* GeIn₂Te₄ (R3̄m, no. 166), ultrathin sheet, 2-layer-thick film: r2SCAN+rVV10 average nearest-neighbor distance ⟨dNN⟩ 2.903 Å, distance between the outermost atomic planes 23.94 Å, average interlayer spacing 13.60 Å
* tantalum carbide, slab cut parallel to the (110) plane, thickness of about 8 Å, with substitution of the outermost Ta by Ti: r²SCAN average nearest-neighbor distance ⟨dNN⟩ 2.012 Å, distance between the outermost atomic planes 6.667 Å, nearest-neighbour separation between a substitutional atom and the host film 1.976 Å
* Al₂NiRu, slab cut parallel to the (110) plane, thickness of about 10 Å, with substitution of the outermost Al by Cu: GGA-PBEsol average nearest-neighbor distance ⟨dNN⟩ 2.456 Å, distance between the outermost atomic planes 8.299 Å, nearest-neighbour separation between a substitutional atom and the host film 2.473 Å
* Sn₃Si₂CGe₄ (Imm2, no. 44), (100) slab, film 4.0 angstroms in thickness: GGA-PBEsol average nearest-neighbor distance ⟨dNN⟩ 2.293 Å, separation of the film's two opposite outermost atomic planes 2.866 Å, minimum atomic pair distance r_min 1.844 Å
* AgNO2 (Imm2), sheet, 2 layers: PBE+D3(BJ) average nearest-neighbor distance ⟨dNN⟩ 1.469 Å, distance between the outermost atomic planes 6.048 Å, average interlayer spacing 3.654 Å
* NaCl, (001) film, about 14 Å thick, with K for the outermost Na: GGA-PBEsol average nearest-neighbor distance ⟨dNN⟩ 2.802 Å, distance between the outermost atomic planes 11.72 Å, nearest-neighbour separation between a substitutional atom and the host film 2.809 Å
* AlTlPAs (P3m1, no. 156), (112̄0) slab, film 10.3 angstroms in thickness: r²SCAN average nearest-neighbor distance ⟨dNN⟩ 2.450 Å, separation of the film's two opposite outermost atomic planes 9.163 Å, minimum atomic pair distance r_min 2.323 Å
* indium phosphide, slab cut parallel to the (110) plane, thickness of about 8 Å, with substitution of the outermost P by As: GGA-PBE average nearest-neighbor distance ⟨dNN⟩ 2.575 Å, distance between the outermost atomic planes 7.109 Å, nearest-neighbour separation between a substitutional atom and the host film 2.624 Å